{"formula": "WMnIr6", "sg": "P4/mmm", "xc": "r2SCAN", "optical dielectric constant (real part, 633 nm)": 11, "imaginary part of the relative permittivity at 633 nm": 45}
{"formula": "Ba3RuO7", "sg": "P4/mbm", "xc": "r2SCAN", "optical dielectric constant (real part, 633 nm)": 2.2, "imaginary part of the relative permittivity at 633 nm": 5.9}
{"formula": "La2WN3", "sg": "Immm", "xc": "r2SCAN", "optical dielectric constant (real part, 633 nm)": 2.3, "imaginary part of the relative permittivity at 633 nm": 12}
{"formula": "Ag5SF4", "sg": "I4/m", "xc": "r2SCAN", "optical dielectric constant (real part, 633 nm)": 2.9, "imaginary part of the relative permittivity at 633 nm": 1.9}
{"formula": "Sc2IrGa3", "sg": "P6_3/mmc", "xc": "r2SCAN", "optical dielectric constant (real part, 633 nm)": 8.1, "imaginary part of the relative permittivity at 633 nm": 21}
{"formula": "HfZr6Nb", "sg": "Amm2", "xc": "r2SCAN", "optical dielectric constant (real part, 633 nm)": -6.7, "imaginary part of the relative permittivity at 633 nm": 25}
{"formula": "Pr7Ni3", "sg": "P6_3mc", "xc": "r2SCAN", "optical dielectric constant (real part, 633 nm)": -4.6, "imaginary part of the relative permittivity at 633 nm": 23}
{"formula": "Y5MgSe6", "sg": "C2/m", "xc": "r2SCAN", "optical dielectric constant (real part, 633 nm)": -5.0, "imaginary part of the relative permittivity at 633 nm": 2.9}
{"formula": "Sc2Rh4ZnAl", "sg": "P4/mmm", "xc": "r2SCAN", "optical dielectric constant (real part, 633 nm)": -6.9, "imaginary part of the relative permittivity at 633 nm": 17}
{"formula": "Co2NiGe", "sg": "I4/mmm", "xc": "r2SCAN", "optical dielectric constant (real part, 633 nm)": -4.1, "imaginary part of the relative permittivity at 633 nm": 22}
{"formula": "NdAu2Al2", "sg": "P4/nmm", "xc": "r2SCAN", "optical dielectric constant (real part, 633 nm)": -4.5, "imaginary part of the relative permittivity at 633 nm": 11}
{"formula": "Y2RhAl3", "sg": "P63/mmc", "xc": "r2SCAN", "optical dielectric constant (real part, 633 nm)": 4.7, "imaginary part of the relative permittivity at 633 nm": 22}
{"formula": "HfIrZn11", "sg": "C2/m", "xc": "r2SCAN", "optical dielectric constant (real part, 633 nm)": -3.8, "imaginary part of the relative permittivity at 633 nm": 20}
{"formula": "SrRuN3", "sg": "P2/m", "xc": "r2SCAN", "optical dielectric constant (real part, 633 nm)": -1.7, "imaginary part of the relative permittivity at 633 nm": 15}
{"formula": "Ta2RuPt", "sg": "C2/m", "xc": "r2SCAN", "optical dielectric constant (real part, 633 nm)": 1.3, "imaginary part of the relative permittivity at 633 nm": 26}
{"formula": "Mg6NiPd5", "sg": "Cmmm", "xc": "r2SCAN", "optical dielectric constant (real part, 633 nm)": -10, "imaginary part of the relative permittivity at 633 nm": 12}
{"formula": "BaCu2Si2", "sg": "Cmcm", "xc": "r2SCAN", "optical dielectric constant (real part, 633 nm)": -4.0, "imaginary part of the relative permittivity at 633 nm": 15}
{"formula": "HfNbNi6", "sg": "P-6m2", "xc": "r2SCAN", "optical dielectric constant (real part, 633 nm)": 11, "imaginary part of the relative permittivity at 633 nm": 40}
{"formula": "La2AgAuZn4", "sg": "Amm2", "xc": "r2SCAN", "optical dielectric constant (real part, 633 nm)": -4.7, "imaginary part of the relative permittivity at 633 nm": 23}
{"formula": "Pd2Cu6Ge", "sg": "C2/m", "xc": "r2SCAN", "optical dielectric constant (real part, 633 nm)": -9.9, "imaginary part of the relative permittivity at 633 nm": 16}
{"formula": "ordered Mg0.75Zn0.25Ag", "sg": "I4/mmm", "xc": "r2SCAN", "optical dielectric constant (real part, 633 nm)": -6.2, "imaginary part of the relative permittivity at 633 nm": 11}
{"formula": "LaCoZn2Ga", "sg": "P4/mmm", "xc": "r2SCAN", "optical dielectric constant (real part, 633 nm)": 6.5, "imaginary part of the relative permittivity at 633 nm": 21}
{"formula": "RuPt2Al3", "sg": "P4/mmm", "xc": "r2SCAN", "optical dielectric constant (real part, 633 nm)": -5.8, "imaginary part of the relative permittivity at 633 nm": 16}
{"formula": "Ba2BiSe4", "sg": "Pbam", "xc": "r2SCAN+rVV10", "optical dielectric constant (real part, 633 nm)": 6.3, "imaginary part of the relative permittivity at 633 nm": 1.1}